formula	symmetry	system	functional	remark	result
clean Co(0001)	-	band of the up-and-down vibration of H bonded to three Co (one mode per cell) at the reacting site after the step EtSH → SEt* + H* (EtSH dissociates at a bond to H), 0.8 nm² cell	DFT (PBEsol)	such values missed their lab check in r2SCAN+rVV10; the product may have lower forms	harmonic wavenumber 1212 cm-1
SiCl4 adsorbed on bare β-Mo2N(001)	-	coverage 0.69 per nm², reacted: split into SiCl2 (on Mo) and 2 × Cl (on Mo), 2 Si-Cl bonds opened	r²SCAN+rVV10	this method missed its lab check; the surface is metastable, as it has a lower form; other products may be lower	reactive adsorption energy relative to the gas-phase molecule (negative = exothermic) -4.74 eV
h-boron nitride	-	hydrogen interstitial defect, at the measured lattice, charge -1, C3v symmetry	RPBE	-	H–B bond length at the defect 1.208 angstrom
intralayer Pt interstitial in free-standing monolayer 2H-MoS2	-	-	dielectric-dependent range-separated hybrid r²SCAN	-	highest thermodynamically stable charge state 2 e; lower limit of the stable charge-state range -1 e
4H-SiC	P63mc	P on Si's site next to interstitial H, on the hexagonal site of Si, net spin 1 μB at charge +1 and 0 μB at charge 0, in a metastable form at charge +1	DFT (r2SCAN)	one charge is never the lowest (negative U); this method missed its lab check	(+/0) defect level above the top of the valence band 0.29 eV; (+/0) defect level below the bottom of the conduction band 2.32 eV
NSi2H6⁻ formation from ZnCl(NSi2H6) by gas-phase DEA with loss of neutral ZnCl	-	-	CCSD(T)//ωB97X-D3(BJ)	not checked against measurements	0 K thermochemical limit for the reaction 1.10 eV
F at the asymmetric 52.2° grain boundary (3 -4 0)/(2 -11 10) (Σ75) in fcc Cu	-	lowest arrangement found, 4.17 solute atoms per nm²	PBEsol + Landauer transport	the same calculation in r2SCAN missed its lab check on pure metals' clean boundaries; the solute changed the boundary's structure	solute-induced increase in specific grain boundary resistance 0.321 fΩ m²; AR 0.516 fΩ m²; average reflection probability R 37.6 %; areal Landauer conductance 0.7293 ×10¹⁵ S/m²
amorphous HfO2 with 6.7×10¹⁴ OH/cm²	-	reaction O-H* + HfCp(NMe2)3 → O-Hf(C5H5)(NMe2)2* + HNMe2 (HfCp(NMe2)3 = (cyclopentadienyl)tris(dimethylamido)hafnium) at a full inhibitor layer of isopropanol (bound by iPrOH + OH* → C3H7O* + H2O; 5.0 per nm²), 1.19 nm² cell, gas at 10 Pa	transition-state theory on rev-vdW-DF2//r²SCAN+rVV10	not checked against measurements; a surface atom is drawn up, over an unknown barrier; from a constrained structure, not a true saddle; one patch of a glass that a learned potential made; the final products' energy is unknown; with estimated vibrations	log10 of the net rate per site in s⁻¹ at 150 °C, for this reaction in the absence of competing ones -77.1; log10 of the net rate per site in s⁻¹ at 250 °C, for this reaction in the absence of competing ones -63.7; log10 of the net rate per site in s⁻¹ at 350 °C, for this reaction in the absence of competing ones -54.7
clean Mo(110)	-	reaction RuO4 → Ru* + O* + O* + O* + O*, 1.12 nm² cell	RPBE//r²SCAN+rVV10	r2SCAN+rVV10 missed its lab check on barriers	Ea from the adsorbed state 2.28 eV; transition-state level, with the zero of energy at the separated reactants -4.28 eV
amorphous Al2O3 with 7.2×10¹⁴ OH/cm²	-	reaction Ru(tmm)(CO)3 → Ru(tmm)(CO)2* + CO (Ru(tmm)(CO)3 = tricarbonyl(trimethylenemethane)ruthenium) at a full inhibitor layer of acetylacetone (enol) (bound by Hacac + OH* → C5H7O2* + H2O; 3.6 per nm²), less one molecule per cell,, 1.11 nm² cell	r²SCAN+rVV10	an unconfirmed saddle; one patch of a glass that a learned potential made; the slab has a lower form	net Bader charge of the reacting O atom at the TS -1.35 e; net Bader charge of the reacting Ru atom at the TS 0.88 e; net Bader charge of the reacting C atom at the TS 1.18 e
gaseous Zn(O2CH)⁺	-	singlet, cation of: (formato)zinc	ωB97X-D3(BJ)	-	Zn–O distance (center to ligand) 1.956 angstrom; O–Zn–O interatomic angle 68 °
second transition state in the aqueous cleavage of the Si-N bond of Si(NHSiH3)(OSiH3)(OH)-NHSiH3 (a cluster model of silicon oxynitride) by F⁻	-	3 further explicit waters, etchant at 1 mol/L, associative path; at this point: H transfer	ωB97M-V/SMD//B3LYP-D4	-	Si–N(leaving group) Wiberg bond index 0.49; q_IAO(central Si) 1.82 e; net atomic charge of the leaving N from IAO population analysis -1.05 e
elemental silver	Fm-3m	substitutional ruthenium atom	PBEsol + defect scattering theory	it's magnetic in only some functionals	residual resistivity increase per at.% of defects, dilute limit 8.57 μΩ cm per at.%
gaseous OsBr4⁺	-	doublet, cation of: osmium tetrabromide	ωB97X-D3(BJ)	-	Os partial atomic charge (Hirshfeld) 0.37 e; Hirshfeld charge q(Br) per atom 0.16 e; Hirshfeld spin density on Os 0.57; spin population (Hirshfeld) of each bromine atom 0.11
gaseous Mo(EtCp)(CO)	-	name: carbonyl(ethylcyclopentadienyl)molybdenum	ωB97M-V//ωB97X-D3(BJ)	not checked against measurements; a ground state's spin is unsure	AEA 0.66 eV; anion vertical detachment energy 0.76 eV
gaseous ZnCl(AsH3)	-	name: (arsine)chlorozinc	ωB97M-V//ωB97X-D3(BJ)	not checked against measurements	adiabatic ionization energy 6.25 eV
In-Ga-O in the amorphous phase (In:Ga at. ratio 3:1)	-	O atom (bonded to 3 In; 2.83 Å from the defect) at interstitial H (charge -1; as H on metal; nearest metals In at 1.9 Å, In at 2.0 Å, Ga at 2.8 Å, Ga at 3.2 Å and In at 3.4 Å)	HSE06 on r²SCAN geometries	such values missed their lab check; a learned potential made the glass; usually not the lowest form at this charge	oxygen-17 quadrupolar coupling C_Q 4.79 MHz
chromium–palladium neutral-atom pair in isolation	-	lowest electronic state found, spin-unrestricted	scalar-relativistic CCSD(T)	unlike r2SCAN's	twice the total spin projection (2S_z) at 1.4 Å 2
the gas-phase reaction W(OtBu)5 → W(OH)(OtBu)4 + Me2C=CH2	-	-	ωB97M-V	-	transition-state imaginary wavenumber (magnitude) 388 cm-1; C-H distance of the breaking bond at the TS 1.177 angstrom; O-C distance of the breaking bond at the TS 2.860 angstrom; d(O-H) of the forming bond in the transition state 1.629 angstrom
tin–lanthanum neutral-atom pair in isolation	-	lowest electronic state found, relative to the separate atoms	scalar-relativistic r²SCAN	not checked against measurements	pair potential V(r) at r = 0.8 Å 758.0 eV; pair potential V(r) at r = 0.9 Å 479.7 eV; pair potential V(r) at r = 1 Å 307.8 eV; pair potential V(r) at r = 1.1 Å 202.4 eV
single N-for-O substitution in an amorphous oxide with cation composition In:Ga:Zn = 3:1:2	-	charge -1, as a nitride ion, with N bonded to Ga at 1.89 Å, Zn at 1.92 Å, Zn at 1.98 Å, In at 2.16 Å	DFT (r2SCAN)	a learned potential made the glass	ω_max of the defect (harmonic, host fixed) 650 cm-1; AIM charge q(N) of that atom -1.51 e
the reaction Al(CH3)2F* → Al(CH3)2* + F* on Rh(211)	-	-	RPBE//rev-vdW-DF2	the barrier may be far too high, as the path may not begin at the reactant's lowest pose	reaction barrier measured from the adsorbed reactant 1.18 eV; saddle-point energy with respect to the gaseous reactant -0.12 eV
IrAl	Pm-3m	self-supporting film (orientation (110), thickness 1.06 nm), 5 atomic layers, with 7.9 O atoms/nm² adsorbed in an ordered layer on the top face, 300 K, current along [001]	RPBE on rescaled r²SCAN geometries	not checked against measurements	ballistic conductance per unit width for a Fermi level shift of -0.2 eV 9.88 G₀/nm; ballistic conductance per unit width for a Fermi level shift of -0.1 eV 10.0 G₀/nm; ballistic conductance per unit width for a Fermi level shift of +0.1 eV 9.83 G₀/nm; ballistic conductance per unit width for a Fermi level shift of +0.2 eV 9.52 G₀/nm
orthorhombic Pca2_1 Hf0.5Zr0.5O2:Ca (3.12% of cation sites) with compensating vacancies on 1.56% and additional uncompensated vacancies on 1.56% of the O sites	-	stress-free, one quasi-random Zr16Hf15CaO62 cell	DFT (r2SCAN)	not checked against measurements	lattice parameter a 5.250 angstrom; unit-cell parameter b 5.060 angstrom; lattice constant c 5.096 angstrom
clean RuAl(110)	-	Si atom (in SiH; bonded to H, and to 2 Ru of the surface; one of 2 alike) of reacted Si2H6 (split into 2 × SiH (on Ru) and 4 × H (on Ru)), coverage 1.00 per nm²	PBEsol ΔSCF on r²SCAN+rVV10 geometries	not checked against measurements; other products may be lower	binding-energy shift ΔEB of the Si 2p3/2 level from that of Si bound to 3 H and one Si in gaseous Si2H6 after addition of the adsorbate-free surface's work function φ -2.52 eV
the gas-phase dissociative ionization e⁻ + GaCl3(OH2) → GaCl3 + H2O⁺ + 2 e⁻	-	-	B2GP-PLYP-D3(BJ)//ωB97X-D3(BJ)	not checked against measurements	0 K thermochemical limit for the reaction 13.28 eV
2H-tungsten disulphide	-	sulfur vacancy next to nitrogen at the sulfur position, 2H polytype, at the measured lattice, charge +1, atom: N with 3 W at 1.94 Å, part of the defect	r²SCAN ΔSCF	such values missed their lab check	N 1s binding energy minus that of nitrogen substituting for sulfur in charge state -1 2.45 eV; initial-state contribution to the N 1s core-level shift relative to substitutional N on the S site in charge state -1 2.37 eV; final-state contribution to the N 1s core-level shift relative to N on the S site in charge state -1 0.08 eV
perovskite-type SrTiO3 in which hafnium replaces 1 of the titanium atoms in 4 formula units	-	(110) film at +2% biaxial strain, space group P1, pseudocubic axes a ≤ b, single domain at 0 K and fixed strain	DFT (PBEsol)	the same calculation in r2SCAN+rVV10 missed its lab check; for one orientation of the dopants; seems to include a switch that may be irreversible; the cell is polar, so this may be a frozen ferroelectric's response; r2SCAN+rVV10 missed a lab check of how strain shifts anatase's soft mode; omits the quantum motion that keeps real SrTiO3 non-polar	out-of-plane polarization change ΔP⊥ under a field of 1 MV/cm applied in the softer sense 19.14 μC/cm2; energy density ∫E dP on charging to 1 MV/cm in the softer of the two out-of-plane directions 7.69 J/cm³
SiCl3N(C(CH3)(NCH3))(CH3) adsorbed on Si-terminated IrSi(011) (axes b < a < c)	-	-	RPBE//rev-vdW-DF2	the same calculation in rev-vdW-DF2 missed its lab check; a lower, chelated state may have been missed	adsorbate binding energy (negative = attractive) 0.19 eV; formation energy against CH4(g), NH3(g), SiH4(g), HCl(g) and H2(g) 3.13 eV
a-InGaZnO4 (cooling rate 3 K/ps)	-	O atom (neighbours Ga at 1.86 Å (which has 4 O), Ga at 1.99 Å (5 O), In at 2.23 Å (5 O), In at 2.28 Å (5 O); 2.23 Å from the defect) at an O vacancy holding one H (charge -1; as H on metal; the missing O was bonded to 3 In; nearest metals In at 1.6 Å, In at 2.1 Å, In at 2.2 Å, Ga at 2.9 Å and Ga at 3.5 Å)	DFT (r2SCAN)	such values missed their lab check; a learned potential made the glass; metals trap two of the electrons, and in HSE06 such forms are almost never as stable as charge +1	oxygen-17 quadrupolar coupling C_Q -3.08 MHz; electric-field-gradient (EFG) asymmetry η 0.64
magnesium–rubidium neutral-atom pair in isolation	-	lowest electronic state found, relative to the separate atoms	scalar-relativistic MP2	not checked against measurements	pair potential V(r) at r = 1.3 Å 34.80 eV; pair potential V(r) at r = 1.4 Å 25.07 eV; pair potential V(r) at r = 1.5 Å 18.25 eV; pair potential V(r) at r = 1.6 Å 13.52 eV; pair potential V(r) at r = 1.8 Å 7.902 eV; pair potential V(r) at r = 2 Å 5.022 eV
the transition state of the gas-phase silylation Rh(CH2CHCH2)3 + Si2H6 → Rh(CH2CHCH2)2(SiH3) + SiH3CH2CHCH2	-	singlet path	ωB97X-D3(BJ)	-	bond-forming Si···C distance 2.08 angstrom; Mayer's bond order for the nascent silicon-carbon bond 0.74